Computed values

C on O's site near the interface of amorphous Al2O3 on β-Ga2O3(-201), 0.8 Å into the β-Ga2O3 from interface 1; hybrid DFT (HSE06) (remark: one site in one model; one charge is only metastable; includes a wider rearrangement of the stack; this method missed its lab check); transition level above valence band of β-Ga2O3 (+4/+3) 4.24 eV
Al on Ga's site near the interface of amorphous SiO2 on β-Ga2O3(-201), 2.5 Å into the β-Ga2O3 from interface 1; hybrid DFT (HSE06) (remark: one site in one model; includes a wider rearrangement of the stack; involves a charge at which the stack's own anions bond to each other; this method missed its lab check); transition level above valence band of β-Ga2O3 (+2/0) 1.14 eV